Simulation summary

4H-SiC (P63mc), Nb on Si's site, 4H polytype, quasi-cubic (k) Si site, charge -1, 2 unpaired electrons | DFT-PBEsol (remark: rough, as its electronic state depends on the k-points) | distance between Nb and its 3 nearest C neighbours 2.05 Å | d(Nb–C) for the 4th nearest C atom 2.21 Å